Computed values

DFT-r2SCAN run on ordered Hf0.5Zr0.5SiO4 (I-4m2, no. 119) finished: calculated largest gap near EF = 5.327 eV, calculated HOMO-LUMO gap = 5.327 eV